Simulation summary

With DFT-PBE, we obtain for the (11-20) surface of CdSe (space group P63/mmc) (10.2 Å film) an E_surf of 0.21 J m-2.

Calculations on the (110) surface of CrFeNiCu (space group P4mm) (5.2 Å film) with DFT-PBE (remark: doubtful) yield a net spin moment of 1.20 μB/atom.

Calculations on TlInS2 (space group I222) with vdW-DF (remark: doubtful: the cell and its end members may not have kept one structure) yield a ΔE_mix vs. I4/mcm TlS and I4/mcm InS of 1.006 meV/atom.

Calculations on Ag3As (space group P63/mmc) with PET-OMat-S (machine-learned potential) yield a formation enthalpy of 0.07 eV/atom.

With DFT (LDA), we obtain for the Cl_O defect in Si2N2O (space group Cmc21) (1 in 6) a calculated maximum gap around the Fermi energy of 3.661 eV and a calculated HOMO-LUMO energy gap ΔE_HL of 0.203 eV.

Calculations on a 2D sheet of TiOBr (space group Pmmn) (1 layer) with SevenNet-0 (machine-learned potential) (remark: doubtful: it includes the strain energy of another functional's geometry) yield a formation enthalpy of -2.22 eV/atom.

Calculations on HgZn3S4 (space group Cm) with DFT-PBE yield a formation enthalpy of -0.61 eV/atom.

With DFT-PBEsol, we obtain for the (11-20) surface of Zn2SSe (space group R3m) (7.8 Å film) an E_vac − E_VBM of 5.87 eV.

Calculations on the (100) surface of Ga2AlPAs2 (space group I-4m2) (4.0 Å film) with DFT-PBEsol yield a mean NN distance of 2.350 Å, a slab thickness d between the centres of the outermost atoms of 3.197 Å and a minimum atomic pair distance r_min of 2.282 Å.

Calculations on In3Al3P2As4 (space group C222) with MACE-MPA-0 (machine-learned potential) yield a Hill shear modulus of 28.92 GPa, an aggregate Young's modulus Y (VRH) of 76.13 GPa, a largest normal-mode wavenumber at the simulation cell's Brillouin-zone center of 381.7 cm-1, a Poisson's ratio (Hill) of 0.316, an empirically predicted hardness H_V of 4.366 GPa and a longitudinal wave velocity of the polycrystalline aggregate of 5.002 km s⁻¹.

Calculations on the (010) surface of CoNiAl2 (space group Pmc21) (4.9 Å film) with DFT-PBEsol yield a mean NN distance of 2.318 Å, a slab thickness d between the centres of the outermost atoms of 4.210 Å and a minimum atomic pair distance r_min of 2.265 Å.

With BLYP+D3, we obtain for Cs2Mg2Br3I3 (space group P-6m2) a K_0 of 19 GPa.

Calculations on the (010) surface of SnSiO4 (space group Cmmm) (6.4 Å film) with DFT-PBEsol yield an E_vac − E_VBM of 7.57 eV.

With rev-vdW-DF2, we obtain for WMoSTe3 (space group Pm) a mean separation ⟨d⟩ between sulfur and its 3 closest neighbors of 2.428 Å.

Calculations on Ta2Si (space group I4/mcm) with DFT-PBEsol yield a density of states N(E) averaged over approximately E_F ± 0.2 eV of 0.568 states/eV per atom.

Calculations on the (001) surface of Pd3Ni (space group C2/c) (4.4 Å film) with DFT (LDA) yield a work function Φ of 5.56 eV.